formula	space group	system	functional	result
orthorhombic KScBr4(010) slab	Cmmm	15.9 Å slab	DFT-HSE06	ionization potential 7.5 eV
trigonal WTaS2Se2	P3m1	As incorporated on the Se sublattice (next to 3 Ta), 1 in every 8 substituted	PBE+D3(BJ)	lattice parameter along the a axis 3.271 angstrom; c lattice constant 12.43 angstrom; ⟨d⟩ from the doped site to its 3 NNs 2.670 angstrom; volumetric strain based on volume per atom -0.550 %